We ran RPBE on r2SCAN geometries on Ca dissolved in cubic ScAl (space group Pm$\bar{3}$m) (chemical-potential range limited by precipitation of the pure elements or by vacancies forming spontaneously, without other compounds as competing phases) (remark: the same calculation in r2SCAN missed its lab check; this route is in doubt) and found that its activation energy for Sc-vacancy-mediated diffusion at equilibrium under Sc-rich conditions, referenced to the most stable site is 2.46 eV, its Q (V_Al mechanism, equilibrium, Sc-rich, from the most stable site) is 3.11 eV, its Q (V_Sc mechanism, equilibrium, Al-rich, from the most stable site) is 1.59 eV and its activation energy for Al-vacancy-mediated diffusion at equilibrium under Al-rich conditions, referenced to the most stable site is 5.70 eV.